First-principles data

Task: estimate the HISS+SOC result for CsZn4BiAs2 (P4/mmm) (at 2 GPa).
Answer: theoretical bandgap energy 0.00 eV

Q: What does r2SCAN give for La2W4SiGe3C2 (I4mm) (remark: without LO-TO splitting)?
A: The highest Γ-point phonon frequency is 729 cm-1.

Q: What does r2SCAN give for Ag2PbS3 (Cmc21) (on the lattice of Ag2GeS3) (remark: doubtful: this method may have relaxed the cell to another structure than the given one)?
A: The softest optical mode frequency at q = 0 (negative if unstable) is 26.52 cm-1.

Q: What does HSEsol give for AgAuIn2 (Amm2) (on the lattice of AgZnIn2) (remark: doubtful: the k-mesh, or the interpolation on it, may be too coarse)?
A: The D(E) averaged from about 0.2 eV below to about 0.2 eV above EF is 0.282 states/eV per atom and the average vF is 12.21 10⁵ m/s.

Task: estimate the LDA result for CaAl2Si2-type BaCd2As2 (P-3m1) (at 1 GPa).
Answer: average volume per atom 25.5 Å³/atom

Q: What does LDA give for VWCu2 (No. 65)?
A: The D(E) averaged from about 0.2 eV below to about 0.2 eV above EF is 0.949 states/eV per atom and the average vF is 3.862 10⁵ m/s.

Task: estimate the PBEsol result for TaNb3VN5 (No. 156).
Answer: elastic stiffness coefficient c33 829.2 GPa, elastic stiffness coefficient c44 235.7 GPa, Poisson's ratio νH in the Hill approximation 0.222, aggregate compressional wave velocity VP 8.320 km s⁻¹, vt (polycrystal) 4.973 km s⁻¹ and Debye temperature (elastic) 754.7 K

Q: What does PBEsol give for LiYSeTe (P3m1)?
A: The average volume per atom is 27.5 Å³/atom.

Task: estimate the r2SCAN result for RhPt5 (No. 12).
Answer: softest optical mode frequency at q = 0 (negative if unstable) 83.34 cm-1

Task: estimate the r2SCAN result for La2GaSi (No. 26).
Answer: D(E) averaged from about 0.2 eV below to about 0.2 eV above EF 0.901 states/eV per atom

Task: estimate the r2SCAN result for Na2SnZrS4 (P2/m).
Answer: average distance between S and its 6 nearest neighbours 2.809 Å

Q: What does r2SCAN give for Cs2KInBr4 (No. 10) (P = 3 GPa)?
A: The average volume per atom is 36.5 Å³/atom.

Q: What does PET-MAD-S 1.6 (machine-learned potential) give for Cs2SeI4 (No. 139) (fixed Cs2TeI4 cell)?
A: The softest optical mode frequency at q = 0 (negative if unstable) is 16.18 cm-1.

Task: estimate the PBEsol result for YRhCuSi2 (I-4m2) (on the lattice of YAuCuSi2).
Answer: theoretical bandgap energy 0.00 eV

Task: estimate the PBEsol result for Li2Ba2SbBi (No. 187).
Answer: elastic stiffness coefficient c13 20.08 GPa, elastic stiffness coefficient c33 42.51 GPa, elastic stiffness coefficient c44 26.90 GPa, Poisson's ratio νH in the Hill approximation 0.195, aggregate compressional wave velocity VP 3.417 km s⁻¹ and vt (polycrystal) 2.103 km s⁻¹

Q: What does r2SCAN give for ordered TiSi0.75Ge0.25 (No. 12)?
A: The D(E) averaged from about 0.2 eV below to about 0.2 eV above EF is 0.517 states/eV per atom.

Q: What does HSE03+SOC give for ZrGa2Al (No. 119)?
A: The theoretical bandgap energy is 0.00 eV.

Q: What does r2SCAN give for CuZnInSe3 (No. 8)?
A: The average volume per atom is 24.0 Å³/atom.

Task: estimate the HSE06 result for Ti2WNbRu4 (No. 123).
Answer: theoretical bandgap energy 0.00 eV

Q: What does PET-OMAD-S (machine-learned potential) give for ordered W0.5Mo0.5Al (No. 65)?
A: The average volume per atom is 15.1 Å³/atom.

Q: What does optB88-vdW give for Zr3AgAu5Al3 (Imm2)?
A: The average volume per atom is 18.4 Å³/atom.

Q: What does r2SCAN give for BeCdGe2As4 (No. 82)?
A: The calculated density is 5.231 g/cm^3, the ⟨dNN⟩ is 2.375 Å, the unit cell dimension a is 5.664 Å, the lattice constant c is 11.21 Å and the average distance from the Ge site to its 4 nearest neighbors is 2.451 Å.

Task: estimate the PET-OMAD-S+D3(BJ) (machine-learned potential) result for InGa3Al2Sb6 (No. 25).
Answer: VRH shear modulus G 25.54 GPa, polycrystalline Young's modulus (Hill) 65.90 GPa, Poisson's ratio νH in the Hill approximation 0.290, theoretical Vickers hardness (Hv, empirical model) 3.857 GPa, aggregate compressional wave velocity VP 4.017 km s⁻¹ and vt (polycrystal) 2.184 km s⁻¹

Task: estimate the HSE06 result for Zr2N2Se (No. 194) (ε_biax = -0.5% in the (0001) plane).
Answer: softest optical mode frequency at q = 0 (negative if unstable) 72.92 cm-1

Q: What does r2SCAN give for HfZrMoAu (No. 99) (fixed HfZrMoRh cell)?
A: The theoretical bandgap energy is 0.00 eV.

Q: What does AM05 give for Y3Al4Ge2 (P-62m)?
A: The heat of formation is -0.62 eV atom⁻¹.

Task: estimate the HSE06 result for In3BN2P2 (P-4m2) (+1.5% biaxial strain in the (001) plane).
Answer: D(E) averaged from about 0.2 eV below to about 0.2 eV above EF 0.047 states/eV per atom, E(ε) − E(0) 3.829 meV/atom and mean biaxial stress (tension positive) 2.434 GPa

Q: What does SCAN give for YCo4Ga (No. 216) (uniaxial strain ε = -1% along [001])?
A: The theoretical bandgap energy is 0.00 eV.

Q: What does r2SCAN give for In3Al2N2P3 (No. 160) (remark: doubtful: differences from other cells or methods may come from unequal k-meshes, smearings or other settings; without LO-TO splitting)?
A: The highest Γ-point phonon frequency is 702 cm-1.

Task: estimate the r2SCAN result for Mg5ZnSe6 (No. 8).
Answer: direction-averaged optical dielectric constant 4.549 and mean long-wavelength refractive index 2.133

Q: What does PBEsol give for Au2HgGeS2Se2 (C2)?
A: The heat of formation is -0.13 eV atom⁻¹.

Task: estimate the OFR2 result for Mg2SO (No. 65) (under +5.4% shear between [010] and [100]).
Answer: E(ε) − E(0) 2.023 meV/atom and shear stress τ 0.734 GPa